Simulation summary

HSE06 on r2SCAN geometries predicts that an O atom (bonded to 3 In and 1 Ga; 3.53 Å from the defect) at an O vacancy (charge 0; the missing O was bonded to 1 In, 1 Ga and 1 Zn; nearest metals Zn at 1.3 Å, Ga at 2.0 Å, In at 2.4 Å, Ga at 3.2 Å and Ga at 3.5 Å) in amorphous InGaZnO4 (cooled at 270 K/ps) (remark: such values missed their lab check; a learned potential made the glass) has a ¹⁷O NMR quadrupolar coupling parameter C_Q of 3.02 MHz.